When MgPH [Ama2, No. 40] is calculated with HSE06, the calculated energy gap is 2.87 eV.
When W$_{4}$Si$_{8}$O$_{27}$ [P4, No. 75] is calculated with HSE06, the calculated energy gap is 1.75 eV.
When Bi$_{2}$CdS$_{4}$ [Fd$\bar{3}$m, No. 227] is calculated with r2SCAN+rVV10, the calculated energy gap is 1.15 eV.
When Ag$_{2}$WTe$_{4}$ [I$\bar{4}$2m, No. 121] is calculated with HSE06 with spin-orbit coupling, the calculated energy gap is 0.85 eV.